Compound, System, Functional, Remark, +2/0 trap level above the valence band edge of amorphous Al2O3 [eV]
missing O atom near the interface of amorphous Al2O3 with amorphous SiO2, 5.2 Å into the amorphous Al2O3 from interface 1, TASK, one site in one model; includes a wider rearrangement of the stack; the carrier is trapped on other atoms nearby; a lower structure may be missing; the same calculation in HSE06 missed its lab check, 4.00